Calculated properties

a single Sn adatom on θ-TaN(0001), with a full layer of NH in the places of the next N / r2SCAN+rVV10 (remark: this method missed its lab check on metal adatoms; the program warned about an electronic state; the slab's magnetism may be an artefact; an idealized termination) / adatom adsorption energy E_ads (gas-phase atom as zero, negative if bound): -2.838 eV
non-crystalline In–Ga–Zn oxide with [In]:[Ga]:[Zn] = 3:1:1, In atom (with a share of the trapped electrons; neighbours O at 2.14, 2.16, 2.24 and 2.30 Å; nearest metal In at 2.91 Å; 1.85 Å from the defect) at an O vacancy with one H 3.4 Å away (charge -1; as H on metal; the missing O was bonded to 2 In, 1 Ga and 1 Zn; the metals nearest to the vacant site are In at 1.9 Å, In at 1.9 Å, In at 2.5 Å, Zn at 2.5 Å and Ga at 3.3 Å) / r²SCAN (remark: not checked against measurements; a learned potential made the glass; metals trap two of the electrons, and in HSE06 such forms are almost never as stable as charge +1; without the cell's charged background, about 0.2 eV higher per unit of positive charge; with the core hole its sign may differ) / initial-state In 1s binding energy relative to the average for indium in the defect-free film: 0.30 eV / initial-state chemical shift of the In 1s XPS binding energy from the same atom's defect-free value: 0.25 eV
w-aluminium nitride, Ti_Al center, charge -1, spin 1, about C3v symmetry, nucleus: Al with 4 N at 1.89 to 1.93 Å, 4.73 Å from the atom with the most spin / PBEsol on HSE06 geometries / ²⁷Al quadrupolar coupling constant: 2.55 MHz / N↑ − N↓ in the atom's Voronoi cell: 0.003 electrons
the reaction Ru(acac)2(CO)2* → Ru(CH3C(O)CHC(CH2)O)(acac)(CO)2* + H* on Ru(10-15) precovered with 5.9 CO per nm², 1.69 nm² cell, acac: acetylacetonate / rev-vdW-DF2 (remark: this method missed its lab check on clean surfaces' barriers) / activation barrier relative to the adsorbed reactant: 0.76 eV
bixbyite indium sesquioxide (space group Ia-3), Ag_In center, In site with O coordination number 6 and average bond distance 2.18 Å, supercell moment 0 μB for charge +2, 1 μB for charge +1 / HISS (remark: the host itself traps this carrier about as well; this method missed its lab check) / (2+/+) defect level above the top of the valence band: 0.72 eV / (2+/+) defect level below the bottom of the conduction band: 2.83 eV
reaction AlH(CH3)2* → AlH(CH3)* + CH3* on Al/Ni-terminated NiAl(110) precovered with 1.2 iPr-dad per nm², 1.64 nm² cell, iPr-dad: 1,4-diisopropyl-1,4-diazabutadiene / harmonic transition-state theory on r2SCAN+rVV10//rev-vdW-DF2 (remark: the same calculation in rev-vdW-DF2 missed its lab check on clean surfaces' barriers) / lg(k_fwd/s⁻¹) at 200 °C: 7.0 / lg(k_fwd/s⁻¹) at 300 °C: 7.9 / lg(k_fwd/s⁻¹) at 400 °C: 8.5 / 300 °C reverse rate constant per site at unit coverages, log10(k/s⁻¹): 11.2 / log10 γ (reaction probability per gas-phase collision with the surface, no blocking by the layer, 300 °C): 0.0
surface reaction HCOOH* → CHOH* + O* over Ir(111) in the presence of 1.9 adsorbed acac groups per nm², 1.61 nm² cell, acac: acetylacetonate / harmonic transition-state theory on rev-vdW-DF2 (remark: this method missed its lab check on clean surfaces' barriers) / lg(k_fwd/s⁻¹) at 200 °C: 2.1 / lg(k_fwd/s⁻¹) at 300 °C: 3.8 / lg(k_fwd/s⁻¹) at 400 °C: 4.9 / 300 °C reverse rate constant per site at unit coverages, log10(k/s⁻¹): 6.1
O vacancy near the interface of m-HfO2(001) on a-SiO2, 0.5 Å into the monoclinic HfO2 from interface 2, total charge +2, reaction: H in the O vacancy + H on a nearby anion → the vacancy + H2 / HSE (remark: one path at one site in one model; an end point may not be fully relaxed; the path dips below its start; not checked against measurements) / energy of reaction (final minus initial state): -0.44 eV
orthorhombic Sb2Se3 (space group Pnma), interstitial Si / r2SCAN+rVV10 / Bader charge of the Si atom in charge state +4: 2.22 e / Bader charge of the Si atom in charge state +2: 1.64 e / Bader charge of the Si atom in charge state 0: 0.99 e
reaction Ti(CH3)(Cp)* → Ti(CH3)* + (Cp)* on Si/Ti-terminated Ti5Si3(0001) / harmonic transition-state theory on r2SCAN+rVV10//rev-vdW-DF2 (remark: the same calculation in rev-vdW-DF2 missed its lab check on barriers; run without spin, with rev-vdW-DF2's change with spin added; the program warned about an electronic state; the saddle has no imaginary mode on a rigid slab) / lg(k_fwd/s⁻¹) at 200 °C: 4.4 / lg(k_fwd/s⁻¹) at 300 °C: 5.9 / lg(k_fwd/s⁻¹) at 400 °C: 7.0 / 300 °C reverse rate constant per site at unit coverages, log10(k/s⁻¹): 8.9
amorphous In-Ga-Zn oxide (In:Ga:Zn = 2:1:2), O atom (bonded to 1 In and 2 Zn; to 2 In and 1 Zn without the defect; 3.25 Å from the defect) at an O vacancy with one H 3.2 Å away (charge -1; as H on metal; the missing O was bonded to 1 In, 1 Ga and 2 Zn; the metals nearest to the vacant site are Ga at 1.5 Å, In at 1.9 Å, Zn at 2.2 Å, In at 3.0 Å and In at 3.6 Å) / r²SCAN (remark: not checked against measurements; a learned potential made the glass; metals trap two of the electrons, and in HSE06 such forms are almost never as stable as charge +1; without the cell's charged background, about 0.2 eV higher per unit of positive charge; with the core hole its sign may differ) / initial-state O 1s binding energy relative to the average for oxygen in the defect-free film: -0.27 eV / initial-state chemical shift of the O 1s XPS binding energy from the same atom's defect-free value: -0.27 eV
CH3CO(ads) → CH3(ads) + CO(ads) on Rh(100) / RPBE//rev-vdW-DF2 (remark: not checked against measurements) / reaction energy with each species adsorbed separately: -0.30 eV
Ru/o-ZrO2/Ru stack in short circuit ((111)-oriented Pca2_1 film, (0001)-oriented metal), 6 cation planes thick, hcp Ru strained to fit the film, abrupt single-domain model, polarization counted from cubic fluorite, polarized from bottom to top, with one O vacancy just above cation plane 4 from the bottom (by its place in the cubic fluorite), on a site that is fourfold in the bulk, one per 46 Å², neutral cell, planes counted from the interface that the polarization points away from / r2SCAN+rVV10 (remark: not checked against measurements) / out-of-plane polar cation–anion displacement in cation layer 1: 0.16 Å / out-of-plane polar cation–anion displacement in cation layer 2: 0.19 Å / out-of-plane polar cation–anion displacement in cation layer 3: 0.18 Å / out-of-plane polar cation–anion displacement in cation layer 4: 0.18 Å / out-of-plane polar cation–anion displacement in cation layer 5: 0.21 Å / out-of-plane polar cation–anion displacement in cation layer 6: 0.26 Å
Y2O3 (amorphous), one N2 molecule, guest in the most stable position of one cell, its centre 2.06 Å from the nearest atom of the empty glass, nearest guest–host pair N–O at 2.49 Å / PBE0-D3(BJ) on r2SCAN+rVV10 geometries (remark: not checked against measurements; a learned potential made the glass; bonds of the glass change) / solution energy E_sol (gas-phase reference, negative = bound): 1.03 eV
sinoite (disilicon dinitride oxide), (B_Si + B_Si) complex, charge -1, spin 1/2, about C1 symmetry, nucleus: Si with 1 O at 1.62 Å and 3 N at 1.71 to 1.79 Å, 1.79 Å from the atom with the most spin / DD-PBE0 on HSE06 geometries (remark: the isotropic part lacks core polarization) / ²⁹Si a_iso: 34.9 MHz / anisotropic HF interaction constant b for ²⁹Si (defined by A∥ = a + 2b): -0.59 MHz
the reaction AlH(CH3)2* → Al(CH3)2* + H* on Al-terminated θ-CuAl2(001) precovered with 2.2 hfac per nm², 1.83 nm² cell, hfac: hexafluoroacetylacetonate / harmonic transition-state theory on rev-vdW-DF2 (remark: this method missed its lab check on clean surfaces' barriers; the layer rearranges into a lower form than its reference; the layer has a lower arrangement that the search missed; counts from the reactant's rearranged layer; the search may have missed a lower arrangement of the layer) / lg(k_fwd/s⁻¹) at 200 °C: 7.9 / lg(k_fwd/s⁻¹) at 300 °C: 8.9 / lg(k_fwd/s⁻¹) at 400 °C: 9.6 / 300 °C reverse rate constant per site at unit coverages, log10(k/s⁻¹): 10.8
OH-covered monoclinic HfO2(-111) (2.3 terminal OH nm⁻², 2.3 bridging OH nm⁻²), band of the bend of OH bonded to two Hf (the higher in wavenumber of 2 such; 3 modes per cell) at the reacting site before the step O-H* + TaCl5 → O-TaCl4* + HCl, computational cell 1.3 nm² in area / r2SCAN+rVV10 (remark: such values missed their lab check in r2SCAN+rVV10) / ω_harm (lowest mode of the band): 1080 cm-1 / highest harmonic frequency in the band: 1089 cm-1
the gas-phase protolysis TaH(CH3)2Cl2 + H2 → TaH2(CH3)Cl2 + CH4 / r2SCAN-D4//ωB97X-D3(BJ) (remark: the same calculation in ωB97M-V missed its lab check on transition metals' reaction enthalpies) / ΔH_rxn at 298 K: -4.6 kJ/mol
α-cristobalite SiO2(101) at a hydroxyl coverage of 4.9 nm⁻² (one OH per silanol Si), reaction Y-O-H* + ZrCl4 → Y-O-ZrCl3* + HCl (next cycle's ligand exchange; following O-H* + YCp3 → O-Y(C5H5)2* + CpH and then O-Y(C5H5)2* + H2O → O-Y(C5H5)(OH)* + CpH and then O-Y(C5H5)(OH)* + H2O → O-Y(OH)2* + CpH; the grafted Y is bonded to three O and one OH of the surface), simulation box cross-sectional area: 1.63 nm2 / HSE06-D3(BJ)//r2SCAN+rVV10 with a ωB97M-V cluster correction (remark: not checked against measurements; a surface group had already gained or lost an atom, unlike in the equation; includes a rearrangement of the surface; the starting fragment isn't quite the equation's) / ΔE_ads of the pre-reaction complex (negative when bound): -2.75 eV
gaseous Mn(MeCp)(CO)3, name: tricarbonyl(methylcyclopentadienyl)manganese / binary-encounter-Bethe (BEB) theory on G0W0 levels//ωB97X-D3(BJ) (remark: not checked against measurements) / Maxwell-averaged electron ionisation rate coefficient ⟨σv⟩ at T_e = 2 eV: 8.6e-16 m³/s / Maxwell-averaged electron ionisation rate coefficient ⟨σv⟩ at T_e = 3 eV: 5.6e-15 m³/s / Maxwell-averaged electron ionisation rate coefficient ⟨σv⟩ at T_e = 5 eV: 3.3e-14 m³/s / Maxwell-averaged electron ionisation rate coefficient ⟨σv⟩ at T_e = 10 eV: 1.7e-13 m³/s
amorphous In-Ga-O with In:Ga = 1:5, O atom (bonded to 1 In and 3 Ga; to 1 In and 2 Ga without the defect; 3.67 Å from the defect) at interstitial H (charge -1; as a hydroxyl; nearest metals Ga at 2.6 Å, In at 2.7 Å, Ga at 2.8 Å, Ga at 3.1 Å and Ga at 3.2 Å) / r²SCAN (remark: such values missed their lab check; a learned potential made the glass; metals trap two of the electrons, and in HSE06 such forms are almost never as stable as charge +1; includes a lasting rearrangement of the glass) / nuclear quadrupole coupling constant C_Q of ¹⁷O: -2.16 MHz / electric field gradient asymmetry parameter: 0.41
bulk MgCl2 (space group R-3m), etch reaction MgCl2(s) + 2 CH3SH(g) → Mg(SCH3)2(g) + 2 HCl(g) / HSE06-D3(BJ)//r2SCAN+rVV10 (remark: only r2SCAN+rVV10 has a lab check's verdict) / overall reaction energy per atom removed: 4.51 eV
S on O's site near the interface of amorphous HfO2 on monolayer WS2, 1.3 Å into the amorphous HfO2 from interface 1, at a site bonded to 3 Hf / HSE06+D3(BJ) (remark: one site in one model; shallow levels aren't counted; includes a wider rearrangement of the stack) / energetically favoured charge state with the Fermi level at the valence-band maximum of single-layer WS2: 2 e / equilibrium charge state (E_F at the 1L-WS2 CBM): 0.00 e
4H-SiC(0001) with one OH on every top-layer Si atom, ordered monolayer of the aminosilane C6H17NSi (O-H* + R-SiMe2(NMe2) → O-SiMe2R* + HNMe2, R = ethyl), 2.04 molecules per square nanometre, with 1 in the computational cell / r2SCAN+rVV10 on rev-vdW-DF2 geometries (remark: this kind of calculation missed its lab check; on the hexagonally stacked one of this polytype's two terraces; such changes were mostly too negative; the uncoated slab has two close forms, which differ in work function) / work function shift relative to the uncoated surface, from the vacuum potential step in the absence of band bending: 0.06 eV